First-principles data

Calculations on K$_{2}$LiScBr$_{6}$ in P4/mbm, no. 127 with HSE06 hybrid DFT yield an onset of the high-absorption region (α ≥ 10/μm) of 4.130 eV, an optical reflectance for 589 nm light of 9.179 %, a n(589 nm) of 1.869, an optical extinction coefficient at a wavelength of 589 nm of 0.000, a n(193 nm) of 1.928 and an optical extinction coefficient at a wavelength of 193 nm of 0.391.
With r2SCAN meta-GGA, we obtain for LiIn$_{3}$P$_{2}$Te$_{2}$ in P$\bar{4}$m2, no. 115 a ΔH$_{f}$ of -0.56 eV atom⁻¹.
With rev-vdW-DF2, we obtain for HfSn$_{3}$S$_{6}$Se$_{2}$ in P3m1, no. 156 a cell volume per atom of 23.7 A^3/atom.
With PET-OMat-S (machine-learned potential), we obtain for Ru$_{2}$Ir$_{9}$Co in P4/mmm, no. 123 a cell volume per atom of 14.1 A^3/atom.
Calculations on NbWRu₂Ni₄Si₁₀ in C2, monoclinic (under 4.5 GPa) with r2SCAN meta-GGA yield a lattice parameter along the a axis of 5.524 Å, a b-axis length of 16.48 Å, a unit-cell parameter c of 5.522 Å, a calculated density of 6.572 g/cm³, a mean nearest-neighbour (NN) spacing of 2.354 Å and a shortest W–X distance (X in the first shell) of 2.429 Å.
Calculations on Ag$_{2}$ZnSiSSe$_{3}$ in Cm, no. 8 with HSE06 hybrid DFT yield a calculated smallest valence-to-conduction band gap at the same k-point of 1.935 eV.
Calculations on KInSe2 in I-42d with WC (remark: doubtful: it includes the strain energy of another functional's geometry) yield a ΔH$_{f}$ of -0.84 eV atom⁻¹.
Calculations on Ga7P5Sb2 in R3m (-0.75% biaxial strain in the (10-10) plane) with PBEsol+D3 yield a calculated E$_{gap}$ of 0.00 eV.
With r2SCAN meta-GGA, we obtain for NbNi in Pmma, no. 51 (under uniaxial strain of +2.4% in the [001] direction, other dimensions fixed) a mean nearest-neighbour (NN) spacing of 2.650 Å, a shortest Ni–X distance (X in the first shell) of 2.650 Å and a distance from Ni to its farthest first-shell neighbor of 2.927 Å.
With GGA-PBEsol, we obtain for Sb$_{3}$Te$_{3}$O in P6$_{3}$/m, no. 176 (same cell size and shape as Sb$_{3}$Se$_{3}$O) (remark: doubtful) a N(E) within ~0.4 eV of E$_{F}$ of 0.370 states/eV per atom.
Calculations on C$_{14}$H$_{12}$Cl$_{6}$Si$_{2}$ in P$\bar{1}$, no. 2 (+1.5% biaxial strain parallel to (001), zero out-of-plane strain) with HSE06+D3 yield a calculated E$_{gap}$ of 5.23 eV.
Calculations on TiWCo5Pt in Pmm2 with mBEEF yield a ΔH$_{f}$ of -0.22 eV atom⁻¹.
Calculations on MnRh$_{2}$Se$_{4}$ in C2/m, no. 12 (same cell size and shape as CoRh$_{2}$Se$_{4}$) with r2SCAN meta-GGA yield a N(E) within ~0.2 eV of E$_{F}$ of 0.126 states/eV per atom, an electron spin polarization in an energy window around E$_{F}$ of -1.23 % and a maximum site-projected spin moment of 4.176 Bohr magnetons.
With HSE06 hybrid DFT, we obtain for ordered Cd$_{0.75}$Mg$_{0.25}$Se in R3m, no. 160 an elastic stiffness coefficient c$_{13}$ of 33.70 GPa, an elastic stiffness coefficient c$_{33}$ of 81.52 GPa, an elastic stiffness coefficient c$_{44}$ of 14.53 GPa, a ν$_{VRH}$ of 0.349, a longitudinal wave speed c$_{L}$ in a polycrystal of 3.812 km/s and a transverse elastic wave velocity in the polycrystal of 1.835 km/s.
Calculations on IrMn in P4/mmm, no. 123 with DFT-LDA yield a net magnetic moment μ of 0.00 μB per atom.
With PET-OMat-S (machine-learned potential), we obtain for Ge$_{2}$SnSe$_{2}$Te$_{2}$ in C2/m, no. 12 (remark: doubtful: it includes the strain energy of another functional's geometry) a ΔH$_{f}$ of -0.08 eV atom⁻¹.
With PBEsol+D3(BJ), we obtain for Mg2CdZn2Te5 in I-4m2 a hole effective mass (harmonic mean over directions) of 0.287 m_e.
With HSE06 hybrid DFT, we obtain for Cu$_{3}$InSb$_{2}$ in Cmcm, no. 63 (remark: doubtful: it includes the strain energy of another functional's geometry) a ΔH$_{f}$ of -0.03 eV atom⁻¹.
Calculations on Cr3FeCo4 in I4/mmm with MACE-MPA-0 (machine-learned potential) yield a ΔH$_{f}$ of 0.05 eV atom⁻¹.
With PET-OMat-S (machine-learned potential), we obtain for La$_{2}$S$_{2}$Te in Immm, no. 71 a cell volume per atom of 36.2 A^3/atom.
Calculations on W$_{2}$VSnS$_{8}$ in Imm2, no. 44 (ε$_{biax}$ = -1.5% in the (010) plane) with r²SCAN+D3(BJ) yield a N(E) within ~0.4 eV of E$_{F}$ of 0.206 states/eV per atom, an electron spin polarization in an energy window around E$_{F}$ of 33.28 %, a maximum site-projected spin moment of 1.252 Bohr magnetons, an E$_{strain}$ of 6.407 meV/atom and a half-trace of the in-plane stress tensor (compression negative) of -3.689 GPa.
With GGA-PBEsol, we obtain for Ir$_{2}$PtPd in P4/mmm, no. 123 a ΔH$_{f}$ of 0.14 eV atom⁻¹.
In experiments on unstrained PbO2 (β, P42/mnm), the optical gap is 1.7 eV. With GGA-PBEsol, we obtain for plumbic oxide (PbO$_{2}$) in Pnma, no. 62 (+1.5% biaxial strain parallel to (010), zero out-of-plane strain) a calculated E$_{gap}$ of 0.00 eV.
Calculations on Ir$_{7}$Al in Fm$\bar{3}$m, no. 225 with r2SCAN meta-GGA yield a lattice parameter along the a axis of 7.683 Å, a calculated density of 20.10 g/cm³ and a mean nearest-neighbour (NN) spacing of 2.716 Å.
With HSE06 hybrid DFT, we obtain for In2AsP in Imma a N(E) within ~0.4 eV of E$_{F}$ of 0.417 states/eV per atom.
Calculations on HfV$_{2}$Se$_{6}$ in C2/m, no. 12 with PBEsol+SOC yield a N(E) within ~0.2 eV of E$_{F}$ of 0.480 states/eV per atom, a maximum site-projected spin moment of 1.117 Bohr magnetons and a maximum absolute site-resolved orbital moment m$_{orb}$ of 0.011 Bohr magnetons.
Calculations on La2BiAsO4Te2 in Amm2 with r2SCAN meta-GGA yield a ΔH$_{f}$ of -2.01 eV atom⁻¹.
With HSE06 hybrid DFT, we obtain for 3R-copper(I) gallium oxide (under uniaxial strain of +1.5% in the [11$\bar{2}$0] direction) an average lateral strain of -0.328 %.
With r2SCAN meta-GGA, we obtain for Na$_{2}$SrSiSe$_{4}$ in I$\bar{4}$2m, no. 121 a m$_{e}$* of 0.46 m_e.
With DFT-LDA, we obtain for Mo2Ru3 in P3m1 (at 12 GPa) a N(E) within ~0.2 eV of E$_{F}$ of 0.884 states/eV per atom.
With r2SCAN meta-GGA, we obtain for Cd$_{4}$GeTe$_{5}$ in R$\bar{3}$m, no. 166 a ΔH$_{f}$ of -0.33 eV atom⁻¹.
Calculations on Ga$_{4}$Al$_{2}$AsSb$_{5}$ in C2, no. 5 (ε$_{biax}$ = -1% in the (001) plane) with M06-2X yield a calculated smallest valence-to-conduction band gap at the same k-point of 3.379 eV.